scandium yttrium aluminum nitride (ScYAlN3) (space group P3m1, trigonal) was studied in PET-MAD-S 1.6 (machine-learned potential), where its ΔE_f equals -1.74 eV atom⁻¹.
Experimentally, CaSi2 (R-3m) has a formation enthalpy of -151.04 kJ/mol. Within DFT-r2SCAN, hR6-calcium disilicide (initial space group R-3m, form 2) is found to have a ΔE_f of -0.42 eV atom⁻¹.
Within r2SCAN+rVV10, GeSb2Se2Te2 (space group R3m) (remark: doubtful: it includes the strain energy of another functional's geometry) is found to have a ΔE_f of 0.01 eV atom⁻¹.
hafnium titanium iridium silicide (Hf2Ti5IrSi8) (space group Pm, monoclinic) was studied in DFT-r2SCAN, where its ΔE_f equals -0.72 eV atom⁻¹.
lutetium bismuth aluminum oxide (Lu2BiAlO6) (space group I4/m, tetragonal) was studied in TPSS (remark: doubtful: it includes the strain energy of another functional's geometry), where its ΔE_f equals -2.49 eV atom⁻¹.
NiCu2 intermetallic (space group Fm-3m, cubic) was studied in AM05, where its ΔE_f equals 0.64 eV atom⁻¹.
Within DFT-PBE, ordered Hf0.5Zr0.5O2 (space group Pmmn, orthorhombic) is found to have a ΔE_f of -3.42 eV atom⁻¹.
TaNbCo3Ga (space group P-6m2) was studied in PET-OMat-S (machine-learned potential), where its ΔE_f equals -0.28 eV atom⁻¹.
Within DFT-PBEsol, Ge2Bi2Se2Te3 (space group Cm, monoclinic) is found to have a ΔE_f of -0.15 eV atom⁻¹.
TaNbAsP (space group Cm) was studied in DFT-r2SCAN (remark: doubtful: it includes the strain energy of another functional's geometry), where its ΔE_f equals -0.88 eV atom⁻¹.
Measurements on TiC (Fm-3m) find a formation enthalpy of -183.4 kJ/mol (298 K). Within rSCAN, rock-salt TiC (space group Fm-3m) is found to have a ΔE_f of -1.03 eV atom⁻¹.
Within DFT-PBE, indium scandium oxide (InScO3) (space group R3c, rhombohedral) (remark: doubtful: it includes the strain energy of another functional's geometry) is found to have a ΔE_f of -2.55 eV atom⁻¹.
Within PET-OMat-S (machine-learned potential), GdCo2 intermetallic (space group F-43m, cubic) is found to have a ΔE_f of -0.15 eV atom⁻¹.
In the lab, CdCl2 (C19, R-3m) shows a formation enthalpy of -391.5 kJ/mol, or -1.353 eV/atom (298.15 K). CdCl2 (cadmium(II) chloride) (space group P-3m1, trigonal) was studied in optB88-vdW, where its ΔE_f equals -1.36 eV atom⁻¹.
tin tungsten oxide (Sn2WO5) (space group C2/m, monoclinic) was studied in DFT-PBE (remark: doubtful: it includes the strain energy of another functional's geometry), where its ΔE_f equals -1.69 eV atom⁻¹.
ZrSi3O8 (space group P3, trigonal) was studied in DFT (LDA) (remark: doubtful: it includes the strain energy of another functional's geometry), where its ΔE_f equals -3.11 eV atom⁻¹.